First-principles data

## SrMg2InGe (I4mm)
PET-OMat-S (machine-learned potential) results
modulus of rigidity (Hill average): 26.12 GPa
Young's modulus E in the Hill approximation: 63.90 GPa
C11: 67.79 GPa
C12: 20.92 GPa
C13: 23.77 GPa
C33: 74.30 GPa

## tetragonal TiTa$_2$NbC$_4$ (P4/mmm), neutral antisite niobium on the tantalum sublattice, supercell size: 32 atoms
HSE06 results
electronic density of states near the Fermi level (within about 0.4 eV): 0.263 states/eV per atom